Simulation summary

When Cd at a substitutional site (Cd_Ge) in diamond-cubic Ge (at the measured lattice, charge -1, spin 1/2, about Cs symmetry, nucleus: Ge with 4 Ge at 2.43 to 2.46 Å, 6.28 Å from the atom with the most spin) is calculated with HSE06 (remark: probably depends on the cell's size; sensitive to the k-mesh; the isotropic part lacks core polarization), the isotropic component of the germanium-73 hyperfine tensor is -1.81 MHz and the uniaxial part (A∥ − A_iso)/2 of the Ge-73 hyperfine tensor is -1.01 MHz.